First-principles data

Cu(111) with a rhombohedral Ga2O3(0001) overlayer / r2SCAN+rVV10 (remark: an idealized interface; this method failed its lab check) / relaxed-ion A/C of the interface -1.8 m²/F / interface contribution to EOT (relaxed ions) -0.6 Å
NiSi2(110) with a CaZrO3(010) overlayer / r2SCAN+rVV10 (remark: it rests on a soft mode; an idealized interface; this method failed its lab check) / relaxed-ion A/C of the interface 0.8 m²/F / interface contribution to EOT (relaxed ions) 0.3 Å
Ia-3 Y2O3(110) on Fm-3m Pt(110) / r2SCAN+rVV10 (remark: an idealized interface; this method failed its lab check) / relaxed-ion A/C of the interface 0.3 m²/F / interface contribution to EOT (relaxed ions) 0.1 Å
RuO2(100) with a TiO2(100) (P42/mnm) overlayer / r2SCAN+rVV10 (remark: it rests on a soft mode; an idealized interface; this method failed its lab check) / relaxed-ion A/C of the interface 0.8 m²/F / interface contribution to EOT (relaxed ions) 0.3 Å
Pbam PbZrO3(001), distorted by relaxation, on Fm-3m Cu(100) / r2SCAN+rVV10 (remark: it rests on a soft mode; an idealized interface; this method failed its lab check) / relaxed-ion A/C of the interface -0.3 m²/F / interface contribution to EOT (relaxed ions) -0.1 Å
tetragonal MoO2(100) with an AlN(11-20) overlayer / r2SCAN+rVV10 (remark: an idealized interface; this method failed its lab check) / relaxed-ion A/C of the interface -1.7 m²/F / interface contribution to EOT (relaxed ions) -0.6 Å
TiN(100) with a MgAl2O4(100) overlayer / r2SCAN+rVV10 (remark: an idealized interface; this method failed its lab check) / relaxed-ion A/C of the interface 0.6 m²/F / interface contribution to EOT (relaxed ions) 0.2 Å
Al(110) with a trigonal Si3N4(10-10) overlayer, which rearranged / r2SCAN+rVV10 (remark: an idealized interface; this method failed its lab check) / relaxed-ion A/C of the interface 0.1 m²/F / interface contribution to EOT (relaxed ions) 0.0 Å
Rh(100) with a LaOCl(001) overlayer / r2SCAN+rVV10 (remark: an idealized interface; this method failed its lab check) / relaxed-ion A/C of the interface -0.8 m²/F / interface contribution to EOT (relaxed ions) -0.3 Å
NiAl(111) with an YF3(101) overlayer / r2SCAN+rVV10 (remark: an idealized interface; this method failed its lab check) / relaxed-ion A/C of the interface 0.2 m²/F / interface contribution to EOT (relaxed ions) 0.1 Å
Al(111) with a rhombohedral Al2O3(0001) overlayer / r2SCAN+rVV10 (remark: an idealized interface; this method failed its lab check) / relaxed-ion A/C of the interface -0.6 m²/F / interface contribution to EOT (relaxed ions) -0.2 Å
Pmc21 ScAlN2(010) on P42/mnm MoO2(001) / r2SCAN+rVV10 (remark: an idealized interface; this method failed its lab check) / relaxed-ion A/C of the interface -0.3 m²/F / interface contribution to EOT (relaxed ions) -0.1 Å
TiN(100) with a SiO2(001) (P41212) overlayer / r2SCAN+rVV10 (remark: an idealized interface; this method failed its lab check) / relaxed-ion A/C of the interface 0.4 m²/F / interface contribution to EOT (relaxed ions) 0.1 Å
tetragonal MoO2(001) with a t-HfO2(001) (distorted by relaxation) overlayer / r2SCAN+rVV10 (remark: an idealized interface; this method failed its lab check) / relaxed-ion A/C of the interface 2.6 m²/F / interface contribution to EOT (relaxed ions) 0.9 Å
HfS2 monolayer with a cubic HfO2(111) overlayer / r2SCAN+rVV10 (remark: it rests on a soft mode; an idealized interface; this method failed its lab check) / relaxed-ion A/C of the interface 5.1 m²/F / interface contribution to EOT (relaxed ions) 1.8 Å
WC(11-20) with a ferroelectric orthorhombic HfO2(210) overlayer / r2SCAN+rVV10 (remark: an idealized interface; this method failed its lab check) / relaxed-ion A/C of the interface 1.0 m²/F / interface contribution to EOT (relaxed ions) 0.4 Å